DFT results

When FeSi (P213) is measured, the formation enthalpy is -19.2 kcal/mol (298 K, listed as formation energy). SevenNet-0 (machine-learned potential) gives epsilon-FeSi (P2_13, No. 198) an E_f of -0.57 eV atom⁻¹. PBE+D3(BJ) predicts that a 2D form of Janus SnSSe (P3m1, No. 156) (N = 3 layers) has a mean nearest-neighbor separation of 2.639 angstrom, a separation of the outermost nuclei along the surface normal of 14.93 angstrom and an average interlayer distance d of 5.928 angstrom. HSE06@PBE gives Ag2CO3(001) (P2_1/m, No. 11) (14.8-Å-thick slab) an electron affinity (EA) of 5.13 eV. DFT-PBE gives a neutral vacancy on the Mg sublattice (V_Mg) in MgZn3O4 (P-43m, No. 215) (32-atom cell, chemical potentials of the pure elements) (remark: doubtful) an energy of formation of 7.87 eV. DFT-PBE gives the (110) surface of ZrTaC2 (P4/mmm) (9.2 Å film) an electron work function of 3.44 eV. DFT-PBEsol predicts that delafossite YCuO2 (R-3m) has a volume of 15.1 Å³/atom. DFT-PBEsol gives the (11-20) surface of Pb3S2Se (P-3m1) (8.4 Å film) an ionization potential of 4.64 eV. DFT-PBEsol gives PtSTe(11-20) (P3m1, No. 156) (7.7-Å-thick slab) a mean nearest-neighbor separation of 2.431 angstrom, a film thickness (nucleus to nucleus) of 6.087 angstrom and a shortest interatomic distance d_min of 2.283 angstrom. MACE-MPA-0+D3(BJ) (machine-learned potential) gives B2TaNbO8 (I-4m2, No. 119) a bulk modulus B_0 of 255 GPa. r2SCAN+rVV10 predicts that a neutral vacancy on the In sublattice (V_In) in ScInO3 (R32, No. 155) (40-atom host supercell) has a cell spin magnetic moment of 3 μ_B and a maximum spin magnetic moment on a single atom of 0.641 μ_B. DFT-r2SCAN gives Ca2ZrHfO6 (R3m) a mass density of 5.322 g/cm^3, a mean nearest-neighbor separation of 2.091 angstrom, a lattice parameter along the a axis of 5.760 angstrom, a unit-cell edge length c of 14.53 angstrom and an average distance from Ca to its 3 nearest neighbors of 2.403 angstrom. DFT-r2SCAN gives a neutral vacancy on the Te sublattice (V_Te) in rock salt SnTe (Fm-3m, No. 225) (supercell size: 32 atoms, chemical potential limit: Sn-rich) (remark: doubtful) an energy of formation of 1.26 eV.